Compound, Symmetry, Method, me* [mₑ]
MgZn5S3Se3, #156, r²SCAN, 0.18